formula, space group, theory, density of states within about 0.4 eV of the Fermi energy [states/eV per atom], largest local magnetic moment (spin contribution) [μ_B], magnitude of the largest atomic orbital magnetic moment [μ_B], measured
cubic Fe₅Si₃, "Im3̄m, cubic", PBEsol+SOC, 0.627, 2.394, 0.048, "Fe5Si3 (D8_8 (Mn5Si3 type), P63/mcm): ordered moment 1.05 μB (for Fe, 0 K, 4d site)"